According to HSE06 on r2SCAN geometries, an O atom (bonded to 2 Ga and 1 Zn at 1.85 to 1.91 Å) in amorphous InGaZnO4 of low density (4.75 g/cm³) (defect-free, quenched sample 6) (remark: such values missed their lab check; a learned potential made the glass) has an electric quadrupole coupling constant C_Q of the O-17 nucleus of 6.14 MHz.